DFT-LDA predicts that Ru₂Al₃ in I4/mmm ([100] axis strained uniaxially by -2%) has a near-Fermi-level density of states (DOS, window half-width ≈ 0.2 eV) of 0.292 states/eV per atom, a strain energy of 4.925 meV/atom and an axial stress under uniaxial loading (tensile positive) of -5.881 GPa. DFT (PBEsol) predicts that AlGa₃N₂As₂ in P3m1 has a near-Fermi-level density of states (DOS, window half-width ≈ 0.2 eV) of 0.103 states/eV per atom. r2SCAN meta-GGA gives InGa2AsBi2 in I-4m2 (on the lattice of InGa2AsSb2) a near-Fermi-level density of states (DOS, window half-width ≈ 0.2 eV) of 0.042 states/eV per atom. MVS predicts that TaMo₃ in Immm (applied [010]–[001] shear of +4.5%) has a near-Fermi-level density of states (DOS, window half-width ≈ 0.2 eV) of 0.441 states/eV per atom and a mean Fermi speed of 7.315 10⁵ m/s.